First-principles data

r2SCAN with HSE06 band edges gives an oxygen-site vacancy (V_O) in B2O3-II (Wyckoff site 4a, (x, y, z) = (0, 0.25, 0.93), atomic chemical potentials minimizing the defect formation energy) (remark: further charges may be stable) a ΔEf(q = +2) with the Fermi energy at the VBM of -5.18 eV, a ΔEf(q = +1) with the Fermi energy at the VBM of -0.95 eV, a ΔEf(q = 0) with the Fermi energy at the VBM of 2.14 eV and a ΔEf(q = -1) with the Fermi energy at the VBM of 9.17 eV.

r2SCAN+rVV10 with HSE06 band edges gives chlorine-site fluorine (F_Cl) in CdC4N2H4Cl2 (#12) (reservoirs: phases into which the host would decompose) (remark: further charges may be stable) a ΔEf(q = 0) with the Fermi energy at the VBM of 0.40 eV.